Calculated properties

bare Mo(110), surface Mo atom (bonded to 10 Mo, and to Cl and Si of the adsorbate; 0.1 Å above the adsorbate-free surface's top heavy atom) beside the adsorbed product of the step SiCl4 → SiCl3* + Cl*, coverage 0.89 per nm²
functional: r²SCAN+rVV10
remark: the product may have lower forms
d<sub>min</sub>(Mo–Mo): 2.69 Å
longest Mo–Mo bond length: 3.20 Å
distance from surface Mo to the bonded Cl atom of the adsorbate: 2.63 Å
distance from surface Mo to the bonded Si atom of the adsorbate: 3.04 Å